formula	symmetry	system	functional	remark	result	measured
Ti5S8	C2/m	-	PBEsol	-	N(E) within ~0.4 eV of EF 0.524 states/eV per atom	-
TiW2	Fmmm	(001) surface, 6.7 Å film	LDA	doubtful: it includes the strain energy of another functional's geometry	surface energy per unit area 3.4 J/m^2	-
Te	C2	-	PBE	-	cell length a 7.829 angstrom; lattice parameter b 4.521 angstrom; cell length c 5.954 angstrom; density 6.033 g/cc; average nearest-neighbor distance ⟨dNN⟩ 2.889 angstrom; average bond length from Te to its 2 closest atoms 2.889 angstrom	Te (rhombic): density = 6.24 g/cm³ (293 K)
(110) Cu surface	Fm-3m	6.3 Å slab	AM05	-	workfunction 4.4 eV	work function = 4.48 eV (fcc, single crystal, (110) face, photoemission)
Hf2Ti2VN5	Imm2	-	vdW-DF-cx	doubtful: it includes the strain energy of another functional's geometry	formation energy per atom -1.8 eV/atom	-
minium (Pb3O4)	-	-	PBEsol	-	calculated bandgap energy 1.2 eV	band gap = 2.1 eV (diffuse reflectance spectroscopy)
Si3C	P-4m2	neutral vacancy on the silicon sublattice (VSi) (next to 2 C), calculated in a cell of 32 atoms	r²SCAN	-	N(E) within ~0.4 eV of EF 0.192 states/eV per atom	-
CuPt-ordered AlGaAs2	R3m	neutral arsenic-on-gallium antisite (AsGa), relative to the pure elements, supercell of 28 atoms	SevenNet-l3i5+D3(BJ) (machine-learned potential)	-	formation energy E_f 1.2 eV	-
TiGeO4	Cmmm	(010) surface, 12.9 Å film	PBEsol	-	average nearest-neighbor distance ⟨dNN⟩ 1.865 angstrom; separation of the film's two opposite outermost atomic planes 12.36 angstrom; minimum atomic pair distance r_min 1.800 angstrom	-
HfZr2Se6	R-3	sheet, 2 layers	LDA	-	VBM depth below vacuum 5.8 eV	-
InGa3Sb4	R3m	(11-20) surface, 6.7 Å film	PET-MAD-S 1.6 (machine-learned potential)	-	surface energy per unit area 0.5 J/m^2	-
HfZrTiN3	P3m1	-	r2SCAN+D3(BJ)-ATM	-	N(E) within ~0.4 eV of EF 0.339 states/eV per atom	-